formula; functional; remark; result
Fm-3m Au(111) on Pnnm CrB4(001); r2SCAN+rVV10; -; "W_sep 2.96 J m-2; smallest cross-interface atomic separation 2.19 Å; contact potential difference Φ(Au) − Φ(CrB4) 0.319 eV"
cubic lithium(110) on cubic cobalt monosilicide (100), lattice match 3; r2SCAN+rVV10; -; "W_sep 2.19 J m-2; smallest cross-interface atomic separation 2.39 Å; contact potential difference Φ(Li) − Φ(CoSi) -1.35 eV"
tetragonal tin(101) on orthorhombic zirconium monogermanide (010), lattice match 2; r2SCAN+rVV10; -; "W_sep 1.68 J m-2; smallest cross-interface atomic separation 2.75 Å; contact potential difference Φ(Sn) − Φ(ZrGe) 0.551 eV"
trigonal lanthanum oxide (0001) on cubic calcium fluoride (111); r2SCAN+rVV10; -; "W_sep 1.34 J m-2; smallest cross-interface atomic separation 2.47 Å; dipole potential step across the interface -0.500 eV"
cubic gold(111) on cubic potassium sulfide (111); r2SCAN+rVV10; this method failed a lab check: work of separation; W_sep 0.457 J m-2
cubic silver(100) on monoclinic calcium titanium silicate (100); r2SCAN+rVV10; this method failed a lab check: work of separation; W_sep 0.646 J m-2
trigonal Sb2Te(0001) on rhombohedral RbPrSe2(0001); r2SCAN+rVV10; this method failed a lab check: work of separation; W_sep 0.265 J m-2
rhombohedral RbLuS2(0001) on hexagonal zinc sulfide (0001)A [4H polytype]; r2SCAN+rVV10; -; "W_sep 0.255 J m-2; smallest cross-interface atomic separation 3.44 Å; dipole potential step across the interface -2.68 eV"